Computed values

Compound, Symmetry, Case, Theory, Remark, Electron affinity χ [eV]
orthorhombic HgCdS2, Pmc2_1, "(0 1 0) slab, 14.3 Å slab", WC, -, 5.06
trigonal PbRaTeO6, P312, "(11-20) slab, 5.5 Å slab", r²SCAN+rVV10, -, 5.12
orthorhombic AgYBaSe3, Cmcm, "(1 1 0) slab, 12.1 Å slab", r2SCAN, -, 3.01
PdCl2, -, sheet, PBEsol, -, 5.38
tetragonal BiMgRb, P4/nmm, "(1 0 0) slab, 7.4 Å slab", LDA, -, 3.38
ZrS2Br2, -, "substitutional Sb on the S site (Sb_S) (site 1 of 2) in a sheet, 25% Sb doping", BEEF-vdW, doubtful, 5.48
trigonal ZnCdMgSe3, P3m1, "(11-20) slab, 10.4 Å slab", LDA, -, 4.37
stannite HgCu2SiTe4, I-42m, "(1 0 0) slab, 15.2 Å slab", LDA, -, 4.55
monoclinic CdPb2SeTe2, C2/m, "(1 1 0) slab, 8.3 Å slab", TM, -, 3.44
β2-ThNa2F6, -, "(10-10) slab, 10.4 Å slab", PBEsol, -, 1.38
HgGeSb2, I-42d, "(110) surface, 4.5 Å film", HSE06, -, 4.31
AsSe2, C2/m, "sheet, 5 layers", vdW-DF2, -, 4.65